Simulation summary

At the DFT-PBEsol level, O at the asymmetric 104° grain boundary (2 -3 5)/(-1 0 -1) in MnP-type NiSi (lowest-energy structure located, 3.16 solutes per nm²) (remark: not checked against measurements; the solute changed the boundary's structure; may depend on the cell's size) shows an average segregation energy per solute atom relative to the most stable site in bulk NiSi (negative if bound) of -2.66 eV.